Q: What does GLLB-SC give for a nanosheet of YInS2Cl2?
A: The electron effective mass is 0.67 mₑ.

Q: What does PBE+D3(BJ) give for MgB2Cl8 [P-3m1, #164]?
A: The electron effective mass is 0.74 mₑ.

Q: What does PBE+U give for ScV3CdO8 [Cmc21]?
A: The cell volume per atom is 12.2 A^3/atom.

Q: What does MEAM (force field) give for Mn2FeCo9 [P4/mmm, #123] (remark: without LO-TO splitting)?
A: The top zone-centre optical mode is 275 cm⁻¹.

Task: estimate the HSE06@PBE result for ilmenite CdSnO3 [R-3] (+3% biaxial strain in the (10-10) plane).
Answer: calculated band gap 2.48 eV
As measured, unstrained CdSnO3 (ilmenite, R-3) has a band gap of 3.07 eV.

Task: estimate the MACE-MPA-0 (machine-learned potential) result for cubic perovskite RbPbBr3.
Answer: B0 20 GPa

Q: What does PBE+D3(BJ) give for Al2SeS [R3m] (+2.4% biaxial strain in the (0001) plane)?
A: The cell volume per atom is 23.7 A^3/atom.

Q: What does r²SCAN give for ThRu3Si2 [P6/mmm, #191] (biaxially strained by +3% in the (11-20) plane)?
A: The DOS within ~0.2 eV of EF is 0.693 states/eV per atom, the total energy per atom referenced to zero strain is 32.75 meV per atom and the mean biaxial stress (tension positive) is 9.518 GPa.

Q: What does SevenNet-l3i5 (machine-learned potential) give for Hf3InN4 [Pm-3m, #221]?
A: The cell volume per atom is 12.1 A^3/atom.

Task: estimate the PBE result for La2Ni3Ga9 [Cmcm, #63].
Answer: largest on-site spin moment 0.000 Bohr magnetons

Q: What does PET-OMat-S (machine-learned potential) give for BaFeSTe [Pmm2, #25] (remark: doubtful: it relaxed to a cell whose proportions differ from the given one's by over 8%)?
A: The cell volume per atom is 28.1 A^3/atom.

Q: What does HSE06 give for B3 ZnO?
A: The calculated band gap is 2.45 eV.
Experimentally, it has a band gap of 3.27 eV (zinc blende).

Task: estimate the LDA result for Ba3CaF8 [Pm-3m].
Answer: mean electronic dielectric constant ε∞ 2.363, static refractive index n(0) averaged over directions 1.537 and birefringence n∥ − n⊥ relative to the optic axis 0.000

Task: estimate the r²SCAN result for PdCo2Si6 [P-3m1, #164].
Answer: ΔHf -0.34 eV/atom

Q: What does PET-MAD-S 1.6 (machine-learned potential) give for ordered Hg0.75Zn0.25Te [Cmmm, #65]?
A: The cell volume per atom is 27.5 A^3/atom.

Q: What does MACE-MPA-0 (machine-learned potential) give for Na2LiNbO4 [P-6m2, #187]?
A: The lowest ω_opt(Γ) (< 0 if imaginary) is -79.98 cm⁻¹.

Task: estimate the PBE result for rutile HfO2 [P4_2/mnm, #136].
Answer: crystallographic density Dx 9.064 g cm⁻³, mean nearest-neighbor separation 2.104 angstrom, a 4.881 angstrom, lattice parameter c 3.238 angstrom and mean bond length between the Hf site and its 6 nearest neighbours 2.105 angstrom
When HfO2 (phase not stated) is measured, the density is 10.108 g/cm³ (X-ray diffraction).

Q: What does PBE+D3 give for BiSeBr [Pnma] (remark: doubtful: it relaxed to a cell whose proportions differ from the given one's by over 8%)?
A: The cell volume per atom is 30.7 A^3/atom.

Task: estimate the PET-OMAD-S (machine-learned potential) result for Cu2Al2Se3Te [C2, #5] (ε_[100] = +1.6%, uniaxial).
Answer: cell volume per atom 22.7 A^3/atom

Task: estimate the LAK result for ordered CdSe0.375Te0.625 [Pm, #6] (Pm chemical order, 54% hetero-pairs).
Answer: calculated direct gap Eg,dir 1.048 eV

Task: estimate the PBE result for CsB2C6 [Amm2, #38].
Answer: ΔHf -0.09 eV/atom

Q: What does mBJ give for NiO [R-3m, #166]?
A: The electron effective mass is 0.37 mₑ.

Task: estimate the LDA result for SnSi2O6 [C2] (at 8 GPa).
Answer: calculated band gap 3.16 eV

Q: What does LAK give for SrPbHf2O6 [Pmm2, #25] (in the BaPbHf2O6 lattice) (remark: doubtful)?
A: The electron effective mass is 0.98 mₑ.